Simulation summary

Task: estimate the transition-state theory on rev-vdW-DF2//r2SCAN+rVV10 (no better than guessing on published processes) result for the initial uptake of tricarbonyl(2,3-dimethylbutadiene)ruthenium after the inhibitor aniline (100 Pa; a layer with a one-molecule gap in each cell wherever it stays) on bare Ru(0001) versus methylated amorphous SiO2 (a model of SiOCH), with 2.8 Si-CH3 and 1.4 OH per nm² (precursor at 10 Pa) (remark: this method missed its lab check on sticking probabilities; first steps on ideal surfaces, not a film's selectivity; one patch of a glass that a learned potential made; the slab may have a lower form; this approach missed its lab check on selectivity; uptake on Ru(0001) may be too high; uptake on SiOCH is rough).
Answer: log10 of the relative uptake rate on Ru(0001) versus SiOCH at 150 °C 14.3